{"compound": "V2FeO6", "space_group": "#2", "system": "(100) face, on: anion", "method": "r2SCAN+U", "E_ads(H) on an anion [eV]": -0.50}